{"formula": "M-yttrium tantalate", "xc": "WC", "remark": "doubtful: it includes the strain energy of another functional's geometry", "relative total energy (P2/c phase taken as zero) [meV atom⁻¹]": 5.24}